DFT results

According to r2SCAN, Sr2Ag4In5 (Fmmm) has a heat of formation of -0.3 eV/atom.
According to r2SCAN, PdCu₄Ge (C2/m, #12) has a heat of formation of -0.1 eV/atom.
At the r²SCAN+U level, Cr₂SnV₃(PO₄)₆ (P1, #1) shows a heat of formation of -2.4 eV/atom.
At the r²SCAN+U+rVV10 level, UVCl6 (C2/m) shows a heat of formation of -1.9 eV/atom.
According to r2SCAN, La3Zn8Al3 (Immm) has a heat of formation of -0.4 eV/atom.
At the r2SCAN level, Hf₃Co₂Au₃ (P-62m, #189) shows a heat of formation of -0.5 eV/atom.
At the r2SCAN level, Mg4Au2Zn (R-3m) shows a heat of formation of -0.4 eV/atom.
According to r²SCAN+rVV10, Ni₂SnSe₃ (R-3m, #166) has a heat of formation of -0.3 eV/atom.